formula & space group & system & theory & remark & result \\
\hline
Cu$_{3}$Au$_{13}$ & Amm2 & point defect $\mathrm{V_{Cu}}$ (q = 0) (next to 10 Au and 2 Cu), Cu-rich limit, 32-atom supercell & r²SCAN+SOC & doubtful: it includes the strain energy of another functional's geometry & E$_{f}$ 0.53 eV \\
Al$_{9}$CuAgPt & P4mm & point defect $\mathrm{Al_{Pt}}$ (q = 0), relative to the pure elements, supercell of 48 atoms & DFT (PBEsol) & - & E$_{f}$ 1.72 eV \\
YbCu2 & P63/mmc & - & r2SCAN meta-GGA & - & cell parameter a 5.175 angstrom; c-axis lattice parameter 8.415 angstrom \\
rhombohedral potassium niobate & - & point defect $\mathrm{Ag_{Nb}}$, 1 in every 7 substituted & r2SCAN meta-GGA & - & cell parameter a 5.649 angstrom; c-axis lattice parameter 6.921 angstrom; average bond length at the dopant site (6 nearest neighbors) 2.025 angstrom; volumetric strain based on volume per atom -2.013 % \\